Computed values

According to DFT-PBEsol, As substituting for S (next to 2 La, 3 Tl and 1 Y) in LaYTl2S4 (P2/m) (1 in 16) (remark: doubtful: the moment doesn't fit the electron count, so bands are partly filled on this k-mesh) has a net spin magnetization integrated over the cell of 0.664 μ_B and a maximum local spin moment of 0.182 μ_B.

According to hybrid DFT (HSE06), Mn4GaC2As(11-20) (P-6m2) (film thickness 4.4 Å) has a net magnetic moment μ of 1.5 μ_B/atom.

At the r²SCAN+SOC level, the (11-20) surface of RbAlSbH (R3m) (4.4 Å film) shows a conduction band minimum below the vacuum level of 1.9 eV.

At the DFT-PBEsol level, the (010) surface of VWGeSi3 (Amm2) (4.5 Å film) shows a work function of 4.6 eV.

At the PBE0@PBE level, Ca2ZrSnS6 (P21/c) shows a calculated electronic band gap of 2.3 eV.

At the HSEsol+SOC level, a slab model of the (10-10) surface of Hf2AlB6 (approximately 9 Å in thickness, {11-20}-oriented with respect to the parent hexagonal axes) shows a calculated electronic band gap of 0.0 eV.

At the r²SCAN+SOC level, HfZrCS (P-3m1) shows a D(E) averaged from about 0.4 eV below to about 0.4 eV above EF of 0.210 states/eV per atom.

According to BEEF-vdW, a neutral Mn vacancy (site 2 of 2) in MgMn2P2O8F2 (P1) (30-atom cell, from the pure elements) (remark: doubtful: it includes the strain energy of another functional's geometry) has a formation energy E_f of 5.9 eV.

At the HSE12s level, vanadium at the Mo position (next to 6 Ge and 4 Si) in WMo2Ge3Si3 (Cm) (sublattice concentration 1/6) shows a D(E) averaged from about 0.4 eV below to about 0.4 eV above EF of 0.172 states/eV per atom.

At the DFT (LDA) level, a neutral vacant Al site in Y3CuAl3Ge2 (P31m) (27-site supercell, all Δμ = 0 relative to the elemental phases) (remark: doubtful: it includes the strain energy of another functional's geometry) shows a formation energy E_f of 1.8 eV.

At the PET-OMat-S (machine-learned potential) level, Nb3MoAl2C2 (P3m1) shows an E_form of -0.5 eV per atom.

According to DFT-PBEsol, PbCdZn2Se4(100) (I-4) (film thickness 15.3 Å) has an IP of 5.2 eV.

According to SevenNet-0+D3(BJ) (machine-learned potential), β-Mg2P2O7 (C2/m) has an isotropic shear modulus μ (Hill approximation) of 63.10 GPa, a polycrystalline Young's modulus (Hill) of 160.6 GPa, a Poisson's ratio (Voigt–Reuss–Hill average) of 0.272, a polycrystalline P-wave velocity of 8.021 km s⁻¹, a polycrystalline transverse sound velocity of 4.486 km s⁻¹ and a ΘD (elastic) of 674.4 K.

At the rev-vdW-DF2 level, Sr2Pd2CuGe3 (Pm) shows a D(E) averaged from about 0.4 eV below to about 0.4 eV above EF of 0.542 states/eV per atom.

At the hybrid DFT (HSE06) level, CaInClBr2 (Cmcm) shows a calculated widest DOS gap near the Fermi level EF of 3.884 eV and a calculated highest occupied to lowest unoccupied eigenvalue gap of 3.884 eV.

At the TPSS level, MnCrGa (Fmm2) shows a D(E) averaged from about 0.4 eV below to about 0.4 eV above EF of 0.723 states/eV per atom.

At the DFT (r2SCAN) level, CoNiCu3(11-20) (R3m) (film thickness 5.0 Å) shows a D(E) averaged from about 0.2 eV below to about 0.2 eV above EF of 0.567 states/eV per atom, a spin polarization near EF of -35.52 % and a maximum local spin moment of 2.106 μ_B.

At the DFT (LDA) level, NiBiTe(11-20) (P3m1) (film thickness 4.0 Å) shows a work function of 4.8 eV.

According to DFT (r2SCAN), MgW2O6 (Pmn21) has a cell length a of 7.453 angstrom, a b of 5.384 angstrom and a c lattice constant of 5.151 angstrom.

At the mTASK level, a neutral vacant Cd site (next to 4 Se) in Cd3SSe2 (P63mc) (48 atoms per supercell) shows a calculated widest DOS gap near the Fermi level EF of 2.373 eV and a calculated highest occupied to lowest unoccupied eigenvalue gap of 0.000 eV.

According to optB86b-vdW, Pd at the vanadium position in L12 VCo3 (sublattice concentration 1/8) (remark: doubtful: it includes the strain energy of another functional's geometry) has an energy of substitution of 2.5 eV.

According to CAM-B3LYP, neutral antisite Bi on the Sb sublattice (site 2 of 2) in Bi4Sb2SeTe8 (P3m1) (45 atoms per supercell) has a calculated widest DOS gap near the Fermi level EF of 2.708 eV and a calculated highest occupied to lowest unoccupied eigenvalue gap of 2.708 eV.

According to DFT-PBEsol, Ba2La4As3N2 (I4/mmm) has an average volume per atom of 27 A^3/atom.

At the DFT-PBEsol level, Ge at the As position in BaMgAsH (P3m1) (sublattice concentration 1/9) shows an energy of substitution of 1.9 eV.

According to DFT-PBEsol, Sn3Ge5Si6 (P1) has a D(E) averaged from about 0.4 eV below to about 0.4 eV above EF of 0.128 states/eV per atom.

At the hybrid DFT (HSE06) level, Ca2CuFeO3S(100) (P4/nmm) (film thickness 5.6 Å) (remark: doubtful) shows a conduction band minimum below the vacuum level of 2.9 eV.

At the DFT-PBEsol level, Nb at the Ti position in Ti2CAs (R-3m) (sublattice concentration 1/14) shows a D(E) averaged from about 0.4 eV below to about 0.4 eV above EF of 0.632 states/eV per atom.

According to hybrid DFT (HSE06), ordered InCl0.6I0.4(010) (C2/m) (film thickness 4.8 Å) has a calculated electronic band gap of 3.3 eV.

At the HSE12s level, a neutral vacant Pd site in MoPd4 (I4/m) (30 atoms per supercell) shows a D(E) averaged from about 0.4 eV below to about 0.4 eV above EF of 0.600 states/eV per atom.

At the SCAN+rVV10 level, a neutral As-on-Mn antisite in H2MnAsO5 (C2/c) (36-atom cell, from the pure elements) (remark: not the ground state; doubtful: it includes the strain energy of another functional's geometry) shows a formation energy E_f of 3.6 eV.

According to v2-sregTM, neutral antisite Ti on the Al sublattice (6-fold site) in Ti3Al3Si2C4 (P-3m1) (48 atoms per supercell) has a D(E) averaged from about 0.4 eV below to about 0.4 eV above EF of 0.225 states/eV per atom.

At the TPSS level, Yb4H4Br3Cl (I4mm) (remark: doubtful: it includes the strain energy of another functional's geometry) shows an E_form of -1.6 eV per atom.